DFT results

When BiAs3Te3 (space group Cm, no. 8) is calculated with PBEsol, the mixing energy relative to Bi4Te3 and As4Te3 in the R-3m structure is 17.30 meV/atom.